First-principles data

Formula	Theory	Remark	Al-Cl distance in the transition state (breaking bond) [Å]	Net Bader charge on the adsorbate in the transition state [e]	Zero-point correction to the forward barrier [eV]
the reaction Al(C2H5)Cl2* → Al(C2H5)Cl* + Cl* on Al/Ni-terminated NiAl(110)	rev-vdW-DF2	the saddle has no imaginary mode on a rigid slab	3.54	-0.37	-0.01
the reaction AlClI2* → AlI2* + Cl* on Al/Rh-terminated RhAl(110)	rev-vdW-DF2	the saddle has no imaginary mode on a rigid slab	3.14	-0.05	-0.01